DFT results

## N(CH₃)₃/RuAl(110) with mixed Al/Ru termination
rev-vdW-DF2 results
adsorption-induced change in zero-point energy: 0.07 eV
sum of net atomic Bader charges over the adsorbate: 0.04 e
adsorption-induced work function shift Δφ for a surface area of 1.01 nm² per adsorbate: -0.97 eV
top harmonic vibrational frequency of the adsorbed species: 3029 1/cm